First-principles data

crystal & system & theory & remark & thermodynamic charge-state transition energy (+2/+1) measured from the valence band top of amorphous Y$_{2}$O$_{3}$ [eV] \\
\hline
O vacancy near the amorphous Y$_{2}$O$_{3}$/amorphous SiO$_{2}$ interface & interface 1, depth 0.7 Å into a-Y$_{2}$O$_{3}$, CN(Si) = 1, CN(Y) = 3 & r²SCAN & one site in one model; a nearby site is lower; a lower state of another sort isn't counted; a lower structure may be missing; the same calculation in HSE06 missed its lab check & 1.26 \\